First-principles data

r2SCAN ΔSCF on r2SCAN+rVV10 geometries predicts that a surface Cu atom (bonded to H and 9 Cu, and to Sb of the adsorbate; 0.1 Å above the adsorbate-free surface's top heavy atom; one of 2 alike) beside reacted SbH3 (split into H2Sb (on Cu) and H (on Cu)) on Cu(111) (clean surface) (coverage = 1.14/nm2) (remark: its lab check passed, but had no case like this; other products may be lower) has a core-level Cu 2p3/2 binding energy (from the Fermi level, calibrated to one measured line) of 932.99 eV, a core-level Cu 2p3/2 binding-energy shift (relative to the substrate's own line) of 0.18 eV, an initial-state part of the Cu 2p3/2 shift (relative to the substrate's own line) of 0.19 eV and a final-state (screening) part of the Cu 2p3/2 shift (relative to the substrate's own line) of -0.01 eV.